Formula & Symmetry & Case & Functional & Result \\
\hline
SiC & P63/mmc & - & GGA-PBEsol & density of states within about 0.2 eV of the Fermi energy 0.114 states/eV per atom; relative total energy (P63mc phase taken as zero) 708.3 meV per atom \\
InGaBAs$_3$ & P3m1 & - & SCAN & density of states within about 0.2 eV of the Fermi energy 0.035 states/eV per atom \\
hcp scandium & P6$_3$/mmc & - & r²SCAN & density of states within about 0.2 eV of the Fermi energy 1.931 states/eV per atom; average Fermi velocity 2.363 10⁵ m/s \\
SnMoSe$_2$Te$_2$ & - & 2D form & GGA-PBE & density of states within about 0.2 eV of the Fermi energy 0.414 states/eV per atom \\